Compound & System & Method & Remark & Wall energy [mJ/m²] & Wall-migration barrier for the entire wall advancing one step, each O staying in its own cation tetrahedron [mJ/m²] \\
\hline
180° domain wall on the (010) plane of Pca2_1 ZrO₂ & with the tetragonal pattern reversed and the polar layers shifted by half a cell, strained across the polar axis by +1.5% along a and 0% along b & LDA on r²SCAN+rVV10 geometries & not checked against measurements & 272.9 & 504.6 \\